With r²SCAN+rVV10, we obtain for silicon diarsenide [#164] a calculated density of 4.43 g/cm³, an E_compound − E_competing phases of 185 meV per atom, a cohesive energy E_c of 3.57 eV atom⁻¹ and a Fermi-level density of states of 0.27 per eV per atom. In the lab, SiAs2 (Pbam) shows a density of 4.3 g/cm³.